| crystal | system | functional | remark | result |
|---|---|---|---|---|
| Mo(110), with half a layer of O in threefold hollows (2×1) | reaction MoO2Cl2 → MoO2Cl* + Cl* at a full inhibitor layer of aniline (bound by aniline → C6H6N* + ½ H2; 3.9 per nm²), 1.82 nm² cell | rev-vdW-DF2//r2SCAN+rVV10 | not checked against measurements; the inhibitors move aside, over an unknown barrier | reaction energy from the separated reactants to the adsorbed products 0.33 eV |
| bare TiN(100) surface | reaction Co(CO)3(NO) → O* + C3CoNO3*, 1.16 nm² surface unit cell | rev-vdW-DF2//r2SCAN+rVV10 | not checked against measurements; its electronic state is in doubt; other bonds change too | ΔE_r for forming the adsorbed products from the non-interacting reactants, with the surface annealed -2.59 eV |
| α-cristobalite SiO2(101) with 4.9 NH2 per nm² | reaction N-H* + Hf(NEtMe)4 → N-Hf(NEtMe)3* + HNEtMe (Hf(NEtMe)4 = tetrakis(ethylmethylamido)hafnium), 1.63 nm² cell | HSE06-D3(BJ)//r2SCAN+rVV10 | not checked against measurements; the slab has a lower form; the surface is metastable, as it has a lower form | reaction energy from the separated reactants to the adsorbed products -1.25 eV; ΔE, separated reactants → separated products -0.86 eV; desorption energy of the gaseous by-product 0.39 eV |
| a-Si₃N₄ with 4.3 NH₂/nm² and 4.3 NH/nm² | reaction N-H* + MoCp2H2 → N-MoH2(C5H5)* + CpH (MoCp2H2 = bis(cyclopentadienyl)dihydridomolybdenum) at a full inhibitor layer of acetic acid (bound by AcOH + NH2* → C2H3O2* + NH3; 4.3 per nm²), 1.16 nm² surface unit cell | r2SCAN+rVV10 | not checked against measurements; its edge-sharing tetrahedra may be unusually reactive; one patch of a glass that a learned potential made; other bonds change too; the slab has a lower form | reaction energy from the separated reactants to the adsorbed products 1.20 eV; ΔE, separated reactants → separated products 2.28 eV |
| bare NiAl(110) surface | reaction BuSH → SBu* + H* (by S-H scission; BuSH = butanethiol), 0.92 nm² surface unit cell | r2SCAN+rVV10 | not checked against measurements | ΔE_r for forming the adsorbed products from the non-interacting reactants, with the surface annealed -2.02 eV |
| bare Co(0001) surface | reaction HfCp2Cl2 → C10H9Cl2Hf* + H* (by C-H scission; HfCp2Cl2 = dichlorobis(cyclopentadienyl)hafnium), 0.84 nm² surface unit cell | rev-vdW-DF2//r2SCAN+rVV10 | not checked against measurements | ΔE_r for forming the adsorbed products from the non-interacting reactants, with the surface annealed -1.66 eV |
| native oxide of Co metal (wurtzite CoO(0001) model, 5.7 bridging OH groups per nm²) | reaction [C4H9O3P]* + Ru(tmm)(CO)3 → [C4H9O3P]Ru(tmm)(CO)2* + CO (Ru(tmm)(CO)3 = tricarbonyl(trimethylenemethane)ruthenium) at a full inhibitor layer of butylphosphonic acid (bound by BuPO3H2 → PC4H10O3* + H*; 2.8 per nm²), less one molecule per cell,, 1.40 nm² surface unit cell | r2SCAN+rVV10 | not checked against measurements | reaction energy from the separated reactants to the adsorbed products 0.59 eV; ΔE, separated reactants → separated products 0.73 eV |
| Si(100) (2×1) reconstructed surface with every dimer atom capped by one Cl | reaction RuO4 → RuO3* + O* (opening one of the surface's Si-Si bonds, with one of its O inserted into a bond of the surface), 1.18 nm² surface unit cell | HSE06-D3(BJ)//r2SCAN+rVV10 | not checked against measurements; a structure isn't fully relaxed; the product isn't quite the equation's | reaction energy from the separated reactants to the adsorbed products -5.32 eV |
| bare Cu(111) surface | reaction C6H5S* + H2 → PhSH + H* at a full inhibitor layer of benzenethiol (bound by PhSH → C6H5S* + ½ H2; 5.4 per nm²), 1.48 nm² surface unit cell | r2SCAN+rVV10 | this method missed its lab check on layers' densities and losses | reaction energy from the separated reactants to the adsorbed products 0.41 eV; ΔE, separated reactants → separated products 1.31 eV; reaction energy between isolated reactants and isolated products, surface annealed 0.89 eV; desorption energy of the gaseous by-product 0.90 eV |
| amorphous HfO₂ with 6.7×10¹⁴ OH/cm² | reaction Hf(NO3)4 → Hf(NO3)3* + NO3* at a full inhibitor layer of acetic acid (bound by AcOH + OH* → C2H3O2* + H2O; 6.7 per nm²), 1.19 nm² surface unit cell | HSE06-D3(BJ)//r2SCAN+rVV10 | not checked against measurements; a surface atom is drawn up, over an unknown barrier; one patch of a glass that a learned potential made | reaction energy from the separated reactants to the adsorbed products 0.76 eV |
| bare W(110) surface | reaction C3H9Si* → CH3* + C2H6Si* at a full inhibitor layer of chlorotrimethylsilane (bound by SiMe3Cl → SiC3H9* + Cl*; 2.0 per nm²), 1.48 nm² surface unit cell | r2SCAN+rVV10 | this method missed its lab check on layers' densities and losses; the products may lie far above their lowest places | E_rxn, adsorbed final state 0.49 eV |
| bare Pnma-NiSi(010) (b < a, c) | reaction Ru(EtCp)2 → Ru(EtCp)* + EtCp* (Ru(EtCp)2 = bis(ethylcyclopentadienyl)ruthenium), 1.13 nm² surface unit cell | r2SCAN+rVV10 | not checked against measurements; the slab has a lower form | reaction energy from the separated reactants to the adsorbed products -3.23 eV |